Calculated properties

DD-PBE0 on HSE06 geometries gives the complex formed by vanadium on the Si site and an interstitial H atom in 4H-silicon carbide in P6₃mc, No. 186 (4H polytype, charge 0, spin 1, on the quasi-cubic site of Si, about Cs symmetry, nucleus: Si with 4 C at 1.85 to 1.93 Å, 2.76 Å from the atom with the most spin) a local spin population from Voronoi analysis of 0.018 electrons. r²SCAN on HSE06 geometries predicts that an O–O defect pair (Oᵢ–Oᵢ) in hafnium oxide in Pca2₁, No. 29 (charge +1, spin 1/2, about C1 symmetry, nucleus: O with 1 O at 1.32 Å and 2 Hf at 2.15 to 2.18 Å, part of the defect and with the most spin) (remark: this charge is never the stable one; the electron may be partly the host's own) has a local spin population from Voronoi analysis of 0.455 electrons. r²SCAN on HSE06 geometries predicts that B on Si's site next to interstitial F in zinc-blende SiGe in F-43m (an ordered alloy, charge -1, spin 1/2, about C3v symmetry, nucleus: Si with 4 Ge at 2.39 to 2.40 Å, 5.55 Å from the atom with the most spin, mean of 3 alike) (remark: this charge is never the stable one; probably depends on the cell's size) has a local spin population from Voronoi analysis of 0.026 electrons. DD-PBE0 on HSE06 geometries predicts that C on O's site next to C on O's site in HfZrO4 in Pc (polar orthorhombic phase, Hf and Zr in alternate (001) planes, charge +1, spin 1/2, on the O site with 2 Hf and 2 Zr at a mean 2.19 Å and the O site with 2 Hf and 2 Zr at a mean 2.19 Å, about C1 symmetry, nucleus: Hf with 7 O at 2.05 to 2.26 Å, 4.72 Å from the atom with the most spin) (remark: this charge is never the stable one) has a local spin population from Voronoi analysis of 0.004 electrons. PBEsol on HSE06 geometries gives a Si–vacancy defect pair (Si(La)–V(O)) in hexagonal lanthanum oxide (charge 0, spin 1/2, on the O site with 4 La at a mean 2.39 Å, about Cs symmetry, nucleus: La with 7 O at 2.36 to 2.77 Å, 3.99 Å from the atom with the most spin, mean of 2 alike) (remark: this charge is never the stable one) a local spin population from Voronoi analysis of 0.004 electrons. DFT-HSE06 predicts that Ta on Zr's site next to interstitial O in monoclinic ZrO2 in P21/c (charge 0, spin 1/2, about C1 symmetry, nucleus: Ta with 7 O at 1.94 to 2.31 Å, part of the defect, 3.73 Å from the atom with the most spin) (remark: this charge is never the stable one) has a local spin population from Voronoi analysis of -0.001 electrons and a d-orbital spin population in the atom's PAW sphere of -0.001 electrons. DD-PBE0 on HSE06 geometries predicts that a vacancy–Li defect pair (V(Si)–Liᵢ) in silicon (charge +1, spin 1, about C3v symmetry, nucleus: Si with 4 Si at 2.35 to 2.36 Å, 5.78 Å from the atom with the most spin, mean of 6 alike) has a local spin population from Voronoi analysis of 0.015 electrons. DFT-HSE06 predicts that Zn on the Hf site (Zn(Hf)) in hafnon (hafnium silicate) (charge -1, spin 1/2, about Cs symmetry, nucleus: Si with 4 O at 1.57 to 1.67 Å, 1.67 Å from the atom with the most spin) (remark: this charge is never the stable one) has a local spin population from Voronoi analysis of -0.014 electrons, a l = 0 projected spin population in the atom's PAW sphere of -0.003 electrons, a p contribution to the site's PAW-sphere spin magnetisation of -0.009 electrons and a d-orbital spin population in the atom's PAW sphere of -0.005 electrons. DD-PBE0 on HSE06 geometries predicts that Cu on the Ga site (Cu(Ga)) in gallium phosphide (charge 0, spin 1, about C3v symmetry, nucleus: Cu with 4 P at 2.27 to 2.32 Å, part of the defect and with the most spin) (remark: sensitive to the k-mesh) has a local spin population from Voronoi analysis of 0.349 electrons. PBEsol on HSE06 geometries predicts that an Y–Zr defect pair (Y(Al)–Zr(Al)) in aluminum nitride (charge 0, spin 1/2, about Cs symmetry, nucleus: Al with 4 N at 1.86 to 1.90 Å, 3.21 Å from the atom with the most spin, mean of 2 alike) has a local spin population from Voronoi analysis of 0.008 electrons. r²SCAN on HSE06 geometries predicts that Cr on the Si site (Cr(Si)) in sinoite (disilicon dinitride oxide) (charge -1, spin 3/2, about C1 symmetry, nucleus: Si with 1 O at 1.63 Å and 3 N at 1.67 to 1.74 Å, 3.06 Å from the atom with the most spin) has a local spin population from Voronoi analysis of 0.009 electrons. DD-PBE0 on HSE06 geometries predicts that Os on Si's site in β-Si3N4 in P63/m (charge -1, spin 1/2, about Cs symmetry, nucleus: Os with 5 N at 1.89 to 2.46 Å, part of the defect and with the most spin) has a local spin population from Voronoi analysis of 0.655 electrons.